First-principles data

## indium phosphide
DFT-LDA results
calculated smallest direct gap: 0.511 eV
experimental value: band gap = 1.3 eV (p-type)

## RhIr3O8 (space group P2/m, monoclinic)
GGA-PBE results
unit cell dimension a: 4.533 Å
b: 3.163 Å
unit-cell parameter c: 9.057 Å
ρ_calc: 10.33 g/cm^3
mean nearest-neighbor separation: 1.969 Å
β (conventional cell): 90.28 °